DFT results

rSCAN predicts that monoclinic TiV3O8 (space group P2/m) (remark: doubtful: it includes the strain energy of another functional's geometry) has a ΔHf of -2.84 eV per atom.
HSE06@PBE gives Ga5AlAs6 (space group Cm) a computed smallest direct gap of 1.014 eV.
SCAN gives CsLi2Sb (space group Fm-3m) an electron effective mass of 0.38 m_e.
MACE-MPA-0 (machine-learned potential) gives monoclinic PtPdNi2Si4 (space group Pm) (-1% isotropic strain within the (001) plane) an energy difference ΔE with respect to the unstrained lattice of 1.965 meV/atom and an avg. in-plane stress (+ = tension) of -2.342 GPa.
HSE06@PBE predicts that an ultrathin sheet of ordered In0.5Ga0.5S (at the lattice parameters of InGaSe2) has a computed smallest direct gap of 1.836 eV.
GFN1-xTB (tight binding) gives trigonal Ga2AlAs3 (space group P3m1) (+2% uniaxial deformation along [11-20]) an atomic volume of 23.4 Å³/atom.
SevenNet-0+D3(BJ) (machine-learned potential) gives tetragonal ordered Zn0.5Hg0.5I2 (space group P-4m2) (-0.8% uniaxial deformation along [100]) an energy difference ΔE with respect to the unstrained lattice of 0.193 meV/atom and a uniaxial stress σ (positive in tension) of -0.204 GPa.
PBE+D3(BJ) gives trigonal HfSSe (space group P3m1) (-1% uniaxial deformation along [11-20]) (remark: without LO-TO splitting) a top zone-centre optical mode of 307 cm-1.
MACE-MPA-0+D3(BJ) (machine-learned potential) gives orthorhombic ZnMgBr2I2 (space group Pmm2) a bulk modulus B0 of 15 GPa.
GLLB-SC gives monoclinic InGa2N3 (space group Cm) (-3% uniaxial deformation along [010]) an electron effective mass of 0.13 m_e.
rigid-ion Morse (force field) predicts that monoclinic ordered Mg0.375Zn0.625O (space group Pm) (ε = +2% along [001], all other strain components zero) has an energy difference ΔE with respect to the unstrained lattice of 2.721 meV/atom and a uniaxial stress σ (positive in tension) of 3.661 GPa.
PET-OMAD-S (machine-learned potential) gives NaMgVO4 (space group Cmcm) (+1% uniaxial strain along [001]) an energy difference ΔE with respect to the unstrained lattice of 0.533 meV/atom and a uniaxial stress σ (positive in tension) of 1.389 GPa.